DFT results

crystal & space group & theory & remark & mixing enthalpy with respect to R32 InScO3 and R32 AlScO3 [meV per atom] \\
\hline
AlInSc2O6 & No. 146 & SCAN & doubtful: it includes the strain energy of another functional's geometry & -7.086 \\